{"compound": "CdBrI", "system": "S substitutional on Br in a sheet, biaxial ε∥ = -0.8%, doping level 1 in 12", "method": "DFT (PBEsol)", "unit-cell parameter a [angstrom]": 4.073, "separation of the outermost nuclei along the surface normal [angstrom]": 3.398, "mean dopant–neighbour distance over the 3 closest atoms [angstrom]": 2.494, "relative change in area per atom [%]": 0.000}
{"compound": "α-GeTe", "system": "Sb substitutional on Te, 1 of 16 replaced", "method": "DFT (PBEsol)", "unit-cell parameter a [angstrom]": 4.133, "c [angstrom]": 10.44, "mean dopant–neighbour distance over the 6 closest atoms [angstrom]": 2.888, "volume change per atom [%]": -1.183}
{"compound": "FeAl2B6", "space_group": "R-3m", "system": "Ge substitutional on Al, 6.25% Ge doping", "method": "DFT (PBE)", "unit-cell parameter a [angstrom]": 5.169, "c [angstrom]": 9.655, "mean dopant–neighbour distance over the 12 closest atoms [angstrom]": 2.411, "volume change per atom [%]": 0.849}
{"compound": "ScZr2CN2", "space_group": "P3m1", "system": "Nb substituting for Zr (next to 3 C and 3 N), 12.5% Nb", "method": "DFT (PBEsol)", "unit-cell parameter a [angstrom]": 3.224, "c [angstrom]": 7.880, "mean dopant–neighbour distance over the 6 closest atoms [angstrom]": 2.254, "volume change per atom [%]": -1.274}